Simulation summary

Formula, Symmetry, Case, expt., Method, Remark, Calculated Eg [eV]
PdCoSi2, P2_1/m, superlattice with 1/1 periodicity, -, SCAN, -, 0.00
GeSe2, I-42d, -, GeSe2 (amorphous): optical gap 2.2 eV (optical absorption), evGW@r²SCAN, -, 3.22
Sn4Pb2S4TeSe, Cm, superlattice with 2/2 periodicity, -, hybrid DFT (HSE06), -, 1.41
CuHf, P4/nmm, -, -, hybrid DFT (HSE06), -, 0.00
Ru2MoTaSi2, Pmm2, superlattice with 1/1 periodicity, -, hybrid DFT (HSE06), -, 0.00
HgZn2SeTe2, C222, -, -, HISS, doubtful, 0.49
MgAl2Se4, P-42m, -, -, hybrid DFT (HSE06), -, 3.08
Sr2SiGeO6, P4/mmm, superlattice with 1/1 periodicity, -, DFT-PBEsol, -, 1.20
CoRu2Sc3, P4/mmm, -, -, AM05, -, 0.00
NiSnBi2, P3m1, -, -, DFT (r2SCAN), -, 0.00
SnTi3, Pm-3n, -, -, DFT (r2SCAN), -, 0.00
VCoNiSi3, R3m, -, -, DFT-PBEsol, -, 0.40
Mg2SrAsP, Cmme, superlattice with 2/2 periodicity, -, hybrid DFT (HSE06), -, 1.07
Ti2PbBaO6, P4mm, superlattice with 2/2 periodicity, -, hybrid DFT (HSE06), -, 2.98
ordered Sn0.5Ge0.5S, Pmc2_1, superlattice with 1/1 periodicity, -, hybrid DFT (HSE06), -, 1.29
hcp Pd, -, -, "Pd (Fm-3m): band gap 0 eV (a metal, no gap)", DFT (r2SCAN), -, 0.00